1. reaction Cu(hfac)2(g) + [AlCl3]2(g) + 21/2 H2(g) → CuAl(s) + Al(hfac)Cl2(g) + CH3CCH(g) + C2H4(g) + 4 HCl(g) + 2 H2O(g) + 6 HF(g), hfac: hexafluoroacetylacetonate: ωB97M-V with measured sublimation enthalpies and rev-vdW-DF2's formation energy of the solid (remark: this method missed its lab check) reaction enthalpy at 298 K -0.30 eV
2. OH-terminated α-Al₂O₃(0001) with 15.3 bridging OH nm⁻², band of the O-H stretch of hydrogen-bonded OH bonded to two Al (the lower in wavenumber of 2 such; one mode per cell) at the reacting site before the step O-SiMe3* + Al2Me6 → O-Al2Me5* + SiMe4 (earlier: SiMe3(NMe2) binds at O-H and loses NMe2 as HNMe2), cell area 1.4 nm²: r2SCAN+rVV10 (remark: not checked against measurements) infrared intensity (per cell, field normal to the surface) 0.1 km/mol
3. amorphous In-Ga-Zn oxide (In:Ga:Zn = 2:1:2), O atom (bonded to 1 In and 3 Zn; 3.34 Å from the defect) at an O vacancy holding one H (charge -1; as H on metal; the missing O was bonded to 1 Ga and 3 Zn; nearest metals Zn at 1.7 Å, Ga at 2.1 Å, Zn at 2.5 Å, Zn at 2.8 Å and In at 2.8 Å): r2SCAN (remark: not checked against measurements; a learned potential made the glass; it may ionize in a larger cell; metals trap two of the electrons, and in HSE06 such forms are almost never as stable as charge +1; without the cell's charged background, about 0.2 eV higher per unit of positive charge; with the core hole its sign may differ) initial-state O 1s binding-energy shift (relative to its element's mean in the defect-free film) 0.20 eV, initial-state O 1s binding-energy shift (relative to the same atom without the defect) 0.03 eV
4. ZrCl₄ on fluorine-treated anatase TiO₂(001), terminal F density 4.7 nm⁻², molecularly adsorbed at 0.78 per nm²: rev-vdW-DF2//r2SCAN+rVV10 (remark: not checked against measurements; the real surface's reconstruction is left out) adsorption energy (negative if bound) -1.48 eV
5. OH-terminated α-cristobalite SiO₂(101) bearing 4.9 single Si–OH groups per square nanometer, O atom (in C7H9O3Ru; bonded to 2 O) of the adsorbed product of the step O-Ru(EtCp)* + O3 → O-Ru(EtCpO3)* (earlier: Ru(EtCp)(dmpd) binds at O-H and loses dmpd as Hdmpd; dmpd = 2,4-dimethylpentadienyl), adsorbed at an areal density of 0.61/nm²: r2SCAN on r2SCAN+rVV10 geometries (remark: the product may have lower forms) Bader charge of O (ground state) -0.06 e
6. amorphous indium zinc oxide with an atomic In:Zn ratio of 5:1, O atom (bonded to 4 In; 2.73 Å from the defect) at interstitial H (charge -1; as H on metal; nearest metals In at 1.9 Å, In at 1.9 Å, In at 3.1 Å, In at 3.3 Å and Zn at 3.4 Å): LAK on r2SCAN geometries (remark: such values missed their lab check; a learned potential made the glass; usually not the lowest form at this charge) quadrupole coupling C_Q of ¹⁷O 1.78 MHz
7. fluorinated (1̄11) surface of monoclinic HfO₂ with 18.3 fluorine atoms per square nanometer, recoil ejection of HfF5 from the surface, outward-normal kick to the whole HfF₅ group incl. shared ligands, 3 Hf-O and 7 F-Hf bonds to the surface, Hf 1.78 Å below the highest atom, 1.31 nm² cell, 0 K, one trajectory, 11.4 eV recoil, departing fragment = kicked atoms plus ligands that stayed on them, minus any that broke away: r2SCAN molecular dynamics (remark: may be off, as the trajectory didn't conserve energy well) kinetic energy of the departing fragment along the normal (at 20.04 fs) 8.06 eV, kinetic energy of the departing fragment along the normal (at 44.04 fs) 4.66 eV, kinetic energy of the departing fragment along the normal (at 74.04 fs) 3.55 eV, kinetic energy of the departing fragment along the normal (at 109.49 fs) 1.72 eV, kinetic energy of the departing fragment along the normal (at 157.51 fs) 0.93 eV, kinetic energy of the departing fragment along the normal (at 214.01 fs) 0.38 eV
8. wurtzite MgO with 6 Be for Mg in 16 formula units, one quasi-random cell, stress-free: HSE06 on r2SCAN+rVV10 geometries (remark: not checked against measurements; the rock-salt cell is probably only metastable; the rock-salt cell is far from its ideal form; the wurtzite cell's phonons weren't tested) energy relative to the rock-salt phase -58.4 meV per formula unit
9. H₂ at Ni-terminated Ni₂Si(100) (δ phase, b < a < c axis convention) precovered by 2.9 PF₃ per nm², surface cell area 1.05 nm²: r2SCAN+rVV10//rev-vdW-DF2 (remark: the same calculation in rev-vdW-DF2 missed its lab check on clean surfaces) adsorption energy (negative if bound) -0.78 eV, change in adsorption energy from the clean surface (positive if weaker) -0.05 eV
10. bare Ir(111), ordered monolayer of the carboxylic acid C3H6O2 (R-COOH → RCOO* + ½ H2, R = ethyl), 4.49 molecules per nm², 2 per cell: optB88-vdW on rev-vdW-DF2 geometries (remark: this kind of calculation missed its lab check; such changes were mostly too negative; noisy by about 0.05 eV) change in work function on coating -2.10 eV
11. tetragonal CuAl₂ (I4/mcm), randomly distributed S_Al substitutional defects, concentration 9% on the aluminum sublattice, 6.2 per 100 sites overall: r2SCAN on PBEsol geometries (remark: many defects may have changed form on relaxing) rough share of the projected density of states at the Fermi level (on Cu) 53 %, rough share of the projected density of states at the Fermi level (on Al) 40 %, rough share of the projected density of states at the Fermi level (on S) 7 %
12. Si₀.₅Ge₀.₅(100)(2×1) with one H at each end of every dimer, after taking up 4.9 × 10¹⁴ HF/cm², recoil ejection of H from the surface, H recoil perpendicular to and away from the surface, site 0.91 Å below the outermost atom, 1 H–Ge surface bond, cell area 1.22 nm², 0 K: RPBE on r2SCAN geometries (remark: not checked against measurements) frozen-atom removal energy (to take neutral H far away with every atom frozen) 3.24 eV